Computed values

W₂MoS₆ in Cm, 2D sheet, 2 ML by r2SCAN+D3(BJ) -> computed minimum direct energy gap 1.822 eV
TiPBr in P3m1, Ge substituting for P, 1 of 9 replaced by rVV10 -> total magnetic moment per cell 1 μB, maximum atom-resolved spin moment 0.137 μB
Ti2CN in C2/m, (010) surface, 4.5 Å film by PBE (remark: doubtful: it includes the strain energy of another functional's geometry) -> surface energy γ 3.4 J m⁻²
Nb2VSn in Ama2 by PET-OMat-S (machine-learned potential) (remark: without LO-TO splitting) -> top zone-centre optical mode 225 cm^-1